Computed values

HSE06@PBE predicts that a chlorine substitutional on fluorine (ClF) (next to 3 F, 1 Lu, 3 O and 3 Y) in LuYO2F2 (#160) (sublattice concentration 1/8) has a computed widest gap in the density of states around EF of 7.109 eV and a computed occupied-unoccupied gap of 7.109 eV.
PET-MAD-S 1.6 (machine-learned potential) predicts that a neutral iridium vacancy defect (VIr) in LaIrSi3 (#107) (25 atoms per supercell, pure elements as reference) has a defect formation energy of 3.75 eV.